We ran Boltzmann equation in r²SCAN on ScMn2O6 in P-31m, trigonal (remark: without scattering by electrons or spins; metallic, and in good metals electrons carry most of the heat; the lattice part leaves out scattering by electrons, so may be too high) and found that its κ_ph anisotropy ratio (max/min, 300 K, r2SCAN-BTE) is 1.63, its lowest directional κ_L at 300 K (r2SCAN, phonon BTE) is 7.05 W/mK and its κ_l,avg at T = 300 K (r²SCAN) is 10.0 W/mK.
We ran r2SCAN meta-GGA on MgRb6Cl8 in Fm-3m, cubic and found that its volume per atom is 36.2 A^3/atom.
We ran r2SCAN meta-GGA on RuIr2Te6 in C2/m and found that its incompressibility is 96 GPa.
When Sn2GaPtBa in I4mm, tetragonal is calculated with r2SCAN meta-GGA, the ratio of the second-largest to the largest principal plasma energy is 0.90, the solar-weighted absorptance of a planar surface is 39 %, the luminous transmittance in daylight (200 nm film) is 0.00 %, the quasi-static Q_LSPR (−ε_1/ε_2) at 555 nm is 0.00, the reflectance at 555 nm is 49 % and the reflectance contrast between polarisations at 555 nm is 4 points.
We ran r²SCAN+rVV10 on Sn2NiY3 in Pnma, orthorhombic and found that its heat of formation is -0.79 eV per atom.
We ran r²SCAN+rVV10 on the (211) surface of zinc-blende GeSi in F-43m, cubic (remark: may be polar) and found that its E_surf is 1.55 J/m2.
When B2 CoFe in Pm-3m, cubic is calculated with r²SCAN, with independent particles, the imaginary part of the film's refractive index at 365 nm is 3.59 and the film RI at 365 nm is 3.10.
When NbVC in P3m1 is calculated with r2SCAN meta-GGA, the ρ(300 K) is 28.7 uOhm cm.
When MoHoSr2O6 in P2_1/c, monoclinic is calculated with r2SCAN meta-GGA, the volume per atom is 13.8 A^3/atom.
When GaHf4C2 in Cmcm, orthorhombic is calculated with isotropic Eliashberg theory in r²SCAN, the superconducting transition temperature from isotropic Eliashberg theory is 0.3 K.
When Mo2CaO4 in Fd-3m, cubic is calculated with r²SCAN+U+rVV10, the maximum local moment m_max is 1.76 Bohr magnetons, the magnetisation μ_0M is 0.00 T and the min(E_non-FM) − E_FM is -88 meV per magnetic atom.
When Cr3Al3Li4Sb2O16 in Cm, monoclinic is calculated with r²SCAN+U, with HSE06's ε∞, the maximum electromechanical coupling coefficient k_t² is 0.4 %, the maximum longitudinal piezoelectric voltage coefficient is 17.5 mV m/N, the largest ratio of the squared effective piezoelectric coefficient e31,f to the absolute permittivity is 1.5 GPa and the largest squared coupling factor of the thickness-shear mode is 1.0 %.